When monoclinic IrPSeS<sub>3</sub> (C2/m) is calculated with r2SCAN+rVV10, the zz component of the Ir electric-field-gradient tensor in its principal axis system is 5.32 ×10²¹ V/m², the EFG asymmetry parameter η at the Ir site is 0.32, the magnitude of the Ir quadrupole coupling constant is 105 MHz and the max. NQR freq. (Ir) is 53.4 MHz.